- Rh2AuSn (Fm-3m): r2SCAN meta-GGA interband ε2 (3 eV) 12, interband ε2 (5 eV) 7.6
- AuZr<sub>3</sub>P (Cmcm): r2SCAN meta-GGA interband ε2 (0.5 eV) 46, interband ε2 (0.75 eV) 40, interband ε2 (1 eV) 36, interband ε2 (1.25 eV) 34, interband ε2 (1.5 eV) 30, interband ε2 (2 eV) 16
- OPt<sub>3</sub>Ti<sub>5</sub> (P6<sub>3</sub>/mcm): r2SCAN meta-GGA interband ε2 (3 eV) 21, interband ε2 (5 eV) 11
- CoFe<sub>2</sub>Ti<sub>3</sub> (P4/mmm): r2SCAN meta-GGA interband ε2 (3 eV) 24, interband ε2 (5 eV) 11
- Co<sub>2</sub>FeSi (P4/mmm): r2SCAN meta-GGA interband ε2 (0.5 eV) 24, interband ε2 (0.75 eV) 11, interband ε2 (1 eV) 8.9, interband ε2 (1.25 eV) 11, interband ε2 (1.5 eV) 13, interband ε2 (2 eV) 23
- Zn13In (Fm-3c): r2SCAN meta-GGA interband ε2 (0.5 eV) 62, interband ε2 (0.75 eV) 57, interband ε2 (1 eV) 86, interband ε2 (1.25 eV) 89, interband ε2 (1.5 eV) 104, interband ε2 (2 eV) 44
- IrLi<sub>2</sub>Mg (P-43m): r2SCAN meta-GGA interband ε2 (3 eV) 8.8, interband ε2 (5 eV) 2.3
- AgAu<sub>5</sub> (P4/mmm): r2SCAN meta-GGA interband ε2 (3 eV) 7.6, interband ε2 (5 eV) 4.4